{"formula": "the reaction CHCHCHCHC* → CCHCHCHC* + H* on Ru(10-11)", "xc": "rev-vdW-DF2", "remark": "this method missed its lab check", "activation barrier from the adsorbed reactant [eV]": 0.39}
{"formula": "methylated a-SiO₂ (SiOCH model) with 2.8 Si-CH₃ and 1.4 OH per nm²", "case": "reaction [CHO2]* + Ru(tmm)(CO)3 → [CHO2]Ru(tmm)(CO)2* + CO (Ru(tmm)(CO)3 = tricarbonyl(trimethylenemethane)ruthenium) at a full inhibitor layer of HCOOH (bound by HCOOH + OH* → CHO2* + H2O; 1.4 per nm²), less one molecule per cell,, 1.45 nm² supercell", "xc": "HSE06-D3(BJ)//r2SCAN+rVV10", "remark": "not checked against measurements; one patch of a glass that a learned potential made; the slab may have a lower form", "reaction energy (from the separated reactants to the adsorbed products) [eV]": 0.80, "reaction energy (from the separated reactants to the separated products) [eV]": 1.02}
{"formula": "pristine Ir(111)", "case": "O atom (in C4MoO4; bonded to C; O-C 1.17 Å; one of 2 alike) of reacted Mo(CO)6 (split into C4MoO4 (on Ir) and 2 × CO (on Ir)), adsorbate coverage of 0.98 per nm²", "xc": "r2SCAN ΔSCF on r2SCAN+rVV10 geometries", "remark": "its lab check passed, but had no case like this; other products may be lower", "core-level O 1s binding energy (from the Fermi level, calibrated to one measured line) [eV]": 530.86}
{"formula": "theta-Al₂Cu", "case": "structure optimized with r2SCAN", "xc": "LAK + Boltzmann transport with a constant mean free path", "remark": "not checked against measurements", "transverse orbital magnetoresistance Δρ/ρ (averaged over three axes, with field times mean free path at 100 T nm) [%]": 2.3, "transverse orbital magnetoresistance Δρ/ρ (averaged over three axes, with field times mean free path at 1000 T nm) [%]": 52, "longitudinal orbital magnetoresistance Δρ/ρ (averaged over three axes, with field times mean free path at 100 T nm) [%]": 1.7, "longitudinal orbital magnetoresistance Δρ/ρ (averaged over three axes, with field times mean free path at 1000 T nm) [%]": 31}
{"formula": "amorphous Ga-Zn oxide (Ga:Zn = 1:5)", "case": "O atom (neighbours Zn at 1.82 Å (which has 3 O), Zn at 2.00 Å (4 O), Zn at 2.06 Å (4 O), Zn at 2.16 Å (4 O); 2.46 Å from the defect) at an O vacancy (charge +2; the missing O was bonded to 4 Zn; nearest metals Zn at 2.1 Å, Zn at 2.3 Å, Zn at 2.3 Å, Zn at 2.4 Å and Zn at 2.9 Å)", "xc": "r2SCAN ΔSCF", "remark": "not checked against measurements; a learned potential made the glass; without the cell's charged background, about 0.2 eV higher per unit of positive charge", "core-level O 1s binding-energy shift (relative to its element's mean in the defect-free film) [eV]": 0.25}
{"formula": "bare anatase TiO2(101)", "case": "N atom (in C6H18HfN3; bonded to 2 C and Hf, and to Ti of the surface; one of 2 alike) of the adsorbed product of the step Hf(NMe2)4 → Hf(NMe2)3* + NMe2*, coverage 0.86 per nm²", "xc": "HSE06 ΔSCF on r2SCAN+rVV10 geometries", "remark": "not checked against measurements; the product may have lower forms", "core-level N 1s binding-energy shift (relative to N bonded to 2 C and Hf in gaseous Hf(NMe2)4) [eV]": 0.57}
{"formula": "CH₂NC on N-terminated ε-TaN(101̄1)", "xc": "optB88-vdW//rev-vdW-DF2", "remark": "the same calculation in rev-vdW-DF2 missed its lab check", "formation energy (against CH4(g), NH3(g) and H2(g)) [eV]": 1.61}
{"formula": "the gas-phase dissociative ionization e⁻ + BF(NH2)2 → BF(NH2)⁺ + NH2 + 2 e⁻", "xc": "r2SCAN-D4//ωB97X-D3(BJ)", "remark": "not checked against measurements", "thermochemical threshold energy at 0 K [eV]": 12.59}
{"formula": "bare Cu(111) surface", "case": "reaction Hf(NMe2)4 → C8H23HfN4* + H* (by C-H scission; Hf(NMe2)4 = tetrakis(dimethylamido)hafnium) at a full inhibitor layer of ethanethiol (bound by EtSH → C2H5S* + ½ H2; 6.1 per nm²), less one molecule per cell,, A = 1.48 nm², P = 10 Pa", "xc": "transition-state theory on r2SCAN+rVV10", "remark": "not checked against measurements; a product has no bond to the surface, and might desorb; an unconfirmed saddle; with estimated vibrations", "log10 of the reverse rate constant in s⁻¹ (250 °C)": 9.5}
{"formula": "Si0.5Ge0.5(100)-(2×1), with one H on each dimer atom, then modified (added HCl: 4.9 per nm²)", "case": "recoil ejection of GeH2 from the surface, kick along the outward normal to the group GeH2 as a whole, which has 1 Ge-Si and 1 Ge-Ge bonds to the surface and whose Ge lies 3.36 Å below the highest atom, 1.22 nm² cell at 0 K, one trajectory after a recoil of 5.831 eV", "xc": "r2SCAN molecular dynamics", "magnetic moment within the GeH2's atomic spheres (at 241.94 fs) [μB]": 0.00, "magnetic moment within the GeH2's atomic spheres (at 303.91 fs) [μB]": 0.00, "magnetic moment within the GeH2's atomic spheres (at 371.77 fs) [μB]": 0.00, "magnetic moment within the GeH2's atomic spheres (at 445.34 fs) [μB]": 0.00, "magnetic moment within the GeH2's atomic spheres (at 515.44 fs) [μB]": 0.00}
{"formula": "amorphous multicomponent oxide with In, Ga and Zn cations in a mole ratio of 1:3:6", "case": "In atom (bonded to 5 O; 2.46 Å from the defect) at an O vacancy (charge +2; the missing O was bonded to 1 In, 1 Ga and 1 Zn; nearest metals Ga at 2.3 Å, Zn at 2.4 Å, In at 2.5 Å, Ga at 2.7 Å and Zn at 3.2 Å)", "xc": "DFT (r2SCAN)", "remark": "not checked against measurements; a learned potential made the glass; without the cell's charged background, about 0.2 eV higher per unit of positive charge; with the core hole its sign may differ", "initial-state In 1s binding-energy shift (relative to its element's mean in the defect-free film) [eV]": -0.26, "initial-state In 1s binding-energy shift (relative to the same atom without the defect) [eV]": -0.17}
{"formula": "ferroelectric orthorhombic HfO₂", "case": "oxygen monovacancy, O site, CN = 4 (Hf), d_avg = 2.18 Å, M = 0 μB (q = +2), 1 μB (q = +1), metastable at q = +1", "xc": "DFT (r2SCAN)", "remark": "this method missed its lab check", "transition level above valence band (+2/+1) [eV]": 2.95, "transition level below conduction band (+2/+1) [eV]": 1.99}
{"formula": "a-Si₃N₄ with 4.3 NH₂/nm² and 4.3 NH/nm²", "case": "C atom (bonded to 2 H and 2 C; one of 2 alike) of intact adsorbed butanal, adsorbate coverage of 0.86 per nm²", "xc": "r2SCAN ΔSCF on r2SCAN+rVV10 geometries", "remark": "not checked against measurements; one small patch, and a learned potential made the glass; the surface is metastable, as it has a lower form; at best metastable, as a reacted form is lower", "core-level C 1s binding-energy shift (relative to C bonded to 2 H and 2 C in gaseous butanal, 1.52 and 1.52 Å from its heavy neighbours) [eV]": -1.33, "initial-state part of the C 1s shift (relative to C bonded to 2 H and 2 C in gaseous butanal, 1.52 and 1.52 Å from its heavy neighbours) [eV]": -0.26, "final-state (screening) part of the C 1s shift (relative to C bonded to 2 H and 2 C in gaseous butanal, 1.52 and 1.52 Å from its heavy neighbours) [eV]": -1.07}
{"formula": "4H-CSi", "case": "magnesium substitutional on carbon, at the 2a Wyckoff position with 4 Si nearest neighbours, average distance 1.89 Å", "xc": "G0W0 from r2SCAN + r2SCAN relaxation energies", "remark": "an unsure finite-size correction; the host's gap may be too narrow; not converged with the cell's size; not checked against measurements", "transition level above valence band (+4/+3) [eV]": 0.81}
{"formula": "Si(100)-2×1:Cl, with a single Cl on every dimer atom", "case": "BCl3 adsorbed, A = 1.18 nm², P = 10 Pa", "xc": "transition-state theory on rev-vdW-DF2//r2SCAN+rVV10", "remark": "not checked against measurements", "log10 of the equilibrium fractional coverage by the intact molecule, ignoring reactions (250 °C)": -9.8}
{"formula": "tetragonal Al₃Ti", "sg": "I4/mmm, no. 139", "case": "B trapped at a vacancy of Al, the lowest of the inequivalent Al sites, B next to 4 Ti and 8 Al, including the vacancy's formation, B taken from α-rhombohedral B, removed Al referred to the pure element", "xc": "RPBE on rescaled r2SCAN geometries", "remark": "not checked against measurements", "solution energy (without zero-point energy) [eV]": 1.66}
{"formula": "amidinate ligand transfer to the Al/Rh-terminated RhAl(110) surface (AlH(Me-amd)* → AlH* + Me-amd*)", "case": "Me-amd: N,N'-dimethylacetamidinate", "xc": "optB88-vdW//rev-vdW-DF2", "remark": "the same calculation in rev-vdW-DF2 missed its lab check; a much lower path may exist; DFT didn't follow the whole path", "activation barrier from the adsorbed reactant [eV]": 2.02}
{"formula": "the gas-phase oxidative addition RhCl(PF3)2 + N2H4 → Rh(NH2)2Cl(PF3)2", "xc": "r2SCAN-D4//ωB97X-D3(BJ)", "remark": "the same calculation in ωB97M-V missed its lab check on transition metals' reaction enthalpies; a species has a lower, rearranged form; the path may end in a higher isomer of the product; a species is a high-lying triplet, not what would really form", "reaction enthalpy at 298 K [kJ/mol]": -42.9}
{"formula": "unsupported slab model of β-Ga₂O₃(010) built from 10 cation layers of the C2/m crystal", "case": "indexing cell 12.2 Å × 3.0 Å × 5.8 Å, HCl uptake of 3 per 69 Å² per side", "xc": "r2SCAN+rVV10", "remark": "not checked against measurements; sensitive to the arrangement of H", "mean bond length of O bound to 3 cations (at the face with the lower vacuum level) [Å]": 1.88, "mean Bader charge of O bound to 3 cations (at the face with the lower vacuum level) [e]": -1.27, "mean bond length of OH bound to 2 cations (at the face with the lower vacuum level) [Å]": 1.95, "mean Bader charge of OH bound to 2 cations (at the face with the lower vacuum level) [e]": -0.64}
{"formula": "the gas-phase reaction CdMe2 + NH3 → CdMe(NH2) + CH4", "xc": "transition-state theory on PBE0-D3(BJ)", "remark": "not checked against measurements; a structure keeps a stray imaginary mode; the barrier from the reactants' complex may be much higher", "log10 of the rate per molecule in s⁻¹ under 100 Pa of the co-reactant (200 °C)": -8.7, "log10 of the rate per molecule in s⁻¹ under 100 Pa of the co-reactant (300 °C)": -6.5, "log10 of the rate per molecule in s⁻¹ under 100 Pa of the co-reactant (400 °C)": -4.9}
{"formula": "rhombohedral GaInO₄Zn", "sg": "R3m, no. 160", "case": "gold substitutional on indium, ordered cell, defect charge +2", "xc": "hybrid DFT (HSE06)", "remark": "its small supercell probably lowers the symmetry", "distance from Au to O (the 6 nearest O) [Å]": 2.02, "stretching force constant between Au and O (the 6 nearest O) [eV/Å²]": 12.3}
{"formula": "loss of one Cl atom from adsorbed CoCl₂ to the Co(0001) surface, leaving CoCl* and Cl*", "xc": "r2SCAN+rVV10//rev-vdW-DF2", "remark": "the same calculation in rev-vdW-DF2 missed its lab check; it probably has a faster way to split", "activation barrier from the adsorbed reactant [eV]": 0.10, "energy of the transition state relative to the gas-phase reactant [eV]": -3.01}
{"formula": "a-Al₂O₃-coated a-InGaZnO₄", "case": "O atom (bonded to 3 Al at 1.83 to 1.89 Å; 2.7 Å from the defect's centre; 1.3 Å into the amorphous Al2O3 from the interface) at Sn on Ga's site with added H (charge +2; 0.5 Å into the amorphous InGaZnO4 from the interface) in a stack", "xc": "PBEsol ΔSCF on HSE06 geometries", "remark": "atoms' shifts narrowly missed their lab check; one small model of the interface; includes a wider rearrangement of the stack; atoms move off their sites", "core-level O 1s binding-energy shift (relative to the same atom without the defect) [eV]": -0.61, "initial-state part of the O 1s shift (relative to the same atom without the defect) [eV]": -1.14, "final-state (screening) part of the O 1s shift (relative to the same atom without the defect) [eV]": 0.53}
{"formula": "amorphous In-Ga-Zn oxide (In:Ga:Zn = 3:1:2)", "case": "O atom (bonded to 1 In and 2 Zn at 1.92 to 2.04 Å), defect-free, quenched sample 7", "xc": "HSE06 on r2SCAN geometries", "remark": "such values missed their lab check; a learned potential made the glass", "quadrupole coupling C_Q of ¹⁷O [MHz]": 3.28}